DFT results

In2C [I-4m2] was studied in DFT (r2SCAN), where its density equals 5.61 g/cm³, its energy above competing phases equals 819 meV/atom, its cohesive energy equals 3.32 eV/atom and its states at Fermi level equals 0.20 per eV per atom.